Simulation summary

With HSE06@PBE, we obtain for BiSbSe2Te in Cm, #8 a calculated energy band gap of 0.7 eV. Experiment gives BiSbSe2Te (phase not stated) a band gap of 0.3 eV (single crystal, approximate, bulk gap of topological insulator). With vdW-DF-C09, we obtain for the (010) surface of hafnium zirconium titanium nitride (HfZr2TiN2) in Amm2, #38 (thickness t = 7.7 Å) a density of electronic states g(E) within roughly 0.2 eV on either side of the Fermi level of 0.880 states/eV per atom. With MACE-MPA-0 (machine-learned potential), we obtain for NdMn6Si6 in P6/mmm a heat of formation of -0.4 eV per atom. With GGA-PBE, we obtain for Au-site Ag (next to 2 Au, 3 In and 4 Sn) in Au-In-Sn compound Au4In3Sn in Pmm2, #25 (x_Ag = 6.25%) a density of electronic states g(E) within roughly 0.4 eV on either side of the Fermi level of 0.344 states/eV per atom. Calculations on Ag with revPBE (remark: doubtful: the k-mesh, or the interpolation on it, may be too coarse) yield a density of electronic states g(E) within roughly 0.4 eV on either side of the Fermi level of 0.307 states/eV per atom. Calculations on GeHfO8TiZr in I-4, #82 with GGA-PBEsol (remark: doubtful: the cell and its end members may not have kept one structure) yield an energy relative to the composition-weighted average of HfZrTi2O8 and HfZrGe2O8 in their I-4 forms of -8.122 meV per atom. Calculations on a nanosheet of tungsten molybdenum sulfide (WMo3S8) in Cm, #8 (1-layer slab) with HSE06 hybrid DFT yield a calculated energy band gap of 2.4 eV. Calculations on a nanosheet of Bi3SbTe6 in Pm, #6 (2 ML) with HSE06@PBE yield an electron affinity of 4.2 eV. Calculations on a (11-20) film of KCaCO3F (about 8 Å thick) with GGA-PBEsol yield an electron affinity of 1.8 eV. With GGA-PBEsol, we obtain for the (10-10) surface of TiNiGa in P-62m (11.6 Å film) a work function Φ of 4.3 eV. Calculations on the (110) surface of Mo-Ru compound MoRu in Pm-3m, #221 (thickness t = 8.8 Å) with GGA-PBEsol (remark: doubtful: the cells may differ in a second way, such as a distortion that only some of them made, so their differences needn't come from the stated change) yield a density of electronic states g(E) within roughly 0.2 eV on either side of the Fermi level of 1.179 states/eV per atom. Calculations on Pb substituting for Al (12-fold site) in Pt3Zn3Al2 in Pm (1 in 8) with r2SCAN meta-GGA yield a density of electronic states g(E) within roughly 0.4 eV on either side of the Fermi level of 0.277 states/eV per atom.